First-principles data

According to r2SCAN+rVV10, monoclinic Nb2MoSe6 (C2/m) has a nearest-neighbour bond length d(Nb–Se) of 2.48 Å and a nearest-neighbour bond length d(Mo–Se) of 2.59 Å.

At the r2SCAN meta-GGA level, hexagonal Zr5Ge3N (P63/mcm) shows a nearest-neighbour bond length d(Zr–N) of 2.33 Å and a nearest-neighbour bond length d(Zr–Ge) of 2.81 Å.

According to r2SCAN+rVV10, monoclinic SbOBr (C2/m) has a nearest-neighbour bond length d(Sb–O) of 2.02 Å and a nearest-neighbour bond length d(Sb–Br) of 2.92 Å.

At the r2SCAN meta-GGA level, Li4PbCu3F12 (Im-3) shows a nearest-neighbour bond length d(Cu–F) of 1.90 Å, a nearest-neighbour bond length d(Li–F) of 2.00 Å and a nearest-neighbour bond length d(Pb–F) of 2.67 Å.

According to r2SCAN meta-GGA, monoclinic YWB3 (P21/m) has a smallest boron–boron separation d_min of 1.79 Å, a nearest-neighbour bond length d(W–B) of 2.29 Å and a nearest-neighbour bond length d(Y–B) of 2.63 Å.

At the r2SCAN meta-GGA level, ZnBeS2 (Pmn21) shows a nearest-neighbour bond length d(Be–S) of 2.10 Å and a nearest-neighbour bond length d(Zn–S) of 2.30 Å.

According to r2SCAN meta-GGA, ZrTaCo (Fddd) has a smallest cobalt–cobalt separation d_min of 2.58 Å, a nearest-neighbour bond length d(Ta–Co) of 2.60 Å and a nearest-neighbour bond length d(Zr–Co) of 2.67 Å.

According to r2SCAN meta-GGA, inverse perovskite Sm3InN has a nearest-neighbour bond length d(Sm–N) of 2.47 Å and a nearest-neighbour bond length d(Sm–In) of 3.49 Å.